Computed values

PBE0-D3(BJ)//ωB97X-D3(BJ) predicts that the gas-phase ligand exchange Rh(CH2CHCH2)3 + TiCl4 → Rh(CH2CHCH2)2Cl + Ti(CH2CHCH2)Cl3 (remark: not checked against measurements; part of the path wasn't followed, so the barrier may be higher; a lower saddle may exist) has a 298 K enthalpy of the transition structure for elementary step 2 of 2 on the singlet PES relative to infinitely separated reactants of 51.2 kJ/mol.
PW6B95-D3(BJ)//ωB97X-D3(BJ) gives the gas-phase ligand exchange Ir(cod)Cp + AlH3 → IrH(cod) + AlH2Cp (cod: 1,5-cyclooctadiene) (remark: not checked against measurements; one step's saddle wasn't found in DFT) a 298 K enthalpy of the transition structure for elementary step 1 of 2 on the singlet PES relative to infinitely separated reactants of 17.3 kJ/mol.
PBE0-D3(BJ)//ωB97X-D3(BJ) gives the gas-phase reaction Ru(C2H5)Cp(CO)2 + C6H5OH → Ru(OC6H5)Cp(CO)2 + C2H6 (second reactant: a molecular model of a phenolic hydroxyl; surface modeled: an oxidised carbon mask, or a resist) (remark: not checked against measurements) a 298 K enthalpy of the transition structure for elementary step 1 of 2 on the singlet PES relative to infinitely separated reactants of 132.5 kJ/mol.
r2SCAN-D4//ωB97X-D3(BJ) gives the gas-phase ligand transfer Ta(N(CH₃)₂)5 + BH₃ -> TaH(N(CH₃)₂)4 + BH₂N(CH₃)₂ (remark: not checked against measurements) a 298 K enthalpy of the transition structure for elementary step 2 of 2 on the singlet PES relative to infinitely separated reactants of -109.8 kJ/mol.